DFT results

potassium lithium plutonium chloride (KLiPu2Cl8) (P2/m); r²SCAN+U; average volume per atom 30.0 A^3/atom
NbMn12 (I-4m2); r²SCAN; mean Bader basin volume V_Bader of Nb 18.4 Å³; mean Bader basin volume V_Bader of Mn 14.4 Å³
Sc2Fe5SiB2 (Pbam); r²SCAN; Sc-3d N(E_F) per eV per Sc atom 0.29; Fe-3d N(E_F) per eV per Fe atom 0.53; Si-3p N(E_F) per eV per Si atom 0.086; B-2p N(E_F) per eV per B atom 0.086
rubidium cerium yttrium sulfide (Rb4Ce3YS8) (R-3m); r²SCAN+rVV10; effective mass of conduction electrons within the a–b plane 1.1 m_0; electron effective mass m_e* along the c direction 1.1 m_0
thallium gallium chloride (TlGa3Cl8) (C2/m); HSE06; calculated bandgap 4.81 eV
intermetallic MgAgAu14 (P4/mmm); r²SCAN; Drude plasma frequency 7.30 eV; rms band velocity at the Fermi level 11.4 ×10⁵ m/s; ρ_0 × λ 10.9 ×10⁻¹⁶ Ω m²; minimum plasma energy ħω_p 7.29 eV; plasma frequency along the direction where it is highest 7.33 eV; ρ × λ (best axis) 10.8 ×10⁻¹⁶ Ω m²
potassium magnesium aluminum fluoride (KMg2AlF8) (C2/m); r²SCAN; splitting of the top two valence bands 0.00 eV
intermetallic Ti2CoNi9 (P4/mmm); r²SCAN; Ti 3d orbital occupancy per atom 3.0; DOS-weighted average of E − E_F over occupied Ti 3d states -2.89 eV; Co 3d orbital occupancy per atom 7.6; DOS-weighted average of E − E_F over occupied Co 3d states -3.12 eV; Ni 3d orbital occupancy per atom 8.8; DOS-weighted average of E − E_F over occupied Ni 3d states -2.26 eV